First-principles data

Crystal  Symmetry  Case  Method  Bulk modulus [GPa]  experiment
1T-platinum diselenide  P-3m1  -  PBE+D3(BJ)  71  -
rock-salt tin telluride  Fm-3m  -  LDA  51  bulk modulus 45.7 GPa (cubic, single crystal, 80 K, from single-crystal elastic constants)
HfSiC2  P3m1  -  SevenNet-0 (machine-learned potential)  202  -
InGaAsBi  Pmm2  lattice fixed to that of InGaAsSb  PBEsol  60  -
VNiCu  Imm2  -  PET-OMat-S (machine-learned potential)  179  -
Zr5Sn3  P6_3/mcm  -  PET-OMat-S (machine-learned potential)  100  -
NiCdO4  Imma  -  PET-OMAD-S (machine-learned potential)  41  -
ordered Sn0.25Ge0.125Si0.625  Pm  -  LDA  73  -
ordered MgSn0.5Si0.5N2  I-4  -  PET-OMAD-S+D3(BJ) (machine-learned potential)  154  -
ZrSiC2  P-6m2  -  LDA  158  -
Y2O3  P-4m2  -  SevenNet-l3i5 (machine-learned potential)  116  Y2O3 (Ia-3): bulk modulus 145 GPa
NaBi2  Fd-3m  -  PBEsol  37  -